DFT results

HfSiO4 (I41/amd), vacancy of O next to interstitial H, charge +1, atom: Hf with 7 O at 2.02 to 2.27 Å and 1 H at 2.31 Å, 2.3 Å from the defect by r2SCAN ΔSCF (remark: such values missed their lab check, which had only other elements; the H fills the vacancy; the frozen core may make Hf's shifts 10 to 20% too large) -> core-level Hf 4f binding-energy shift (relative to the perfect crystal) 0.53 eV, initial-state part of the Hf 4f shift (relative to the perfect crystal) 0.58 eV, final-state (screening) part of the Hf 4f shift (relative to the perfect crystal) -0.05 eV